| Formula | System | Theory | Remark | Segregation energy from a substitutional site in bulk CoSi2 (negative if bound) [eV] |
|---|---|---|---|---|
| P occupying a Co site at the coincidence-site-lattice Σ5 (310)[001] symmetric tilt boundary in fluorite CoSi2 | replacing Co at the most compressed boundary site, coverage of one solute atom per 0.89 nm² | DFT-r2SCAN | not checked against measurements | 0.99 |